Calculations on Be$_{C}$ in 4H-SiC [P6$_3$mc, hexagonal] (polytype 4H, site C(k), defect charge +4, Be off-site after relaxation, similar to interstitial + adjacent vacancy) with HSE06 (partly with r2SCAN force constants) + T-matrix (remark: not checked against measurements; the defect's scattering is probably a little low; a charged defect's resonance can depend on the cell's size; from a small supercell, whose images affect the defect strongly) yield a lowest resonance frequency in phonon scattering from the phase shifts, including broad resonances of 4.4 THz.

Calculations on F$_{i}$ in zinc-blende AlAs [F-43m, cubic] (net charge -1 e) with r2SCAN + T-matrix (remark: not checked against measurements; the defect's scattering is probably a little low; a charged defect's resonance can depend on the cell's size) yield a lowest resonance frequency in phonon scattering from the phase shifts, including broad resonances of 2.3 THz.

Calculations on Sn$_{B}$ in cubic BAs (net charge +1 e) with PBEsol (partly with r2SCAN force constants) + T-matrix (remark: not checked against measurements; from a small supercell, whose images affect the defect strongly) yield a lowest resonance frequency in phonon scattering from the phase shifts, including broad resonances of 2.8 THz.

Calculations on P$_{O}$ in corundum (Al$_2$O$_3$) (charge state +5, P relaxed off-center, resembling an interstitial–vacancy pair) with HSE06 (partly with r2SCAN force constants) + T-matrix (remark: not checked against measurements; the defect's scattering is probably a little low; a charged defect's resonance can depend on the cell's size) yield a lowest resonance frequency in phonon scattering from the phase shifts, including broad resonances of 3.8 THz.